r²SCAN molecular dynamics run on H-passivated Si(100)-2×1 (one H on every dimer atom) after an uptake of 0.8 HF/nm², recoil ejection of F from the surface, momentum imparted along the outward normal to the topmost atom, F, held to the surface by 1 F-Si bond, 1.18 nm² surface cell at 0 K (remark: this method missed its lab check on differences between elements' cohesive energies; from the kinematics of one elastic head-on hit from behind, so not a sputtering threshold) finished: He ion energy required to give the threshold recoil in a head-on elastic collision = 12.5 eV, Ne ion energy required to give the threshold recoil in a head-on elastic collision = 7.22 eV, Ar ion energy required to give the threshold recoil in a head-on elastic collision = 8.25 eV, Kr ion energy required to give the threshold recoil in a head-on elastic collision = 12.0 eV, Xe ion energy required to give the threshold recoil in a head-on elastic collision = 16.3 eV, min. e-beam energy for threshold recoil = 59.0 keV